Computed values

r²SCAN on r²SCAN+rVV10 geometries gives a surface Zr atom (bonded to 6 O, and to F of the adsorbate; 1.1 Å below the adsorbate-free surface's top heavy atom) beside intact adsorbed CHF3 on clean (1̄11)-oriented monoclinic ZrO₂ surface (adsorbed at an areal density of 0.75/nm²) a Bader charge of Zr (ground state) of 2.65 e and a Bader charge of Zr (with the core hole, counting its charge) of 2.69 e.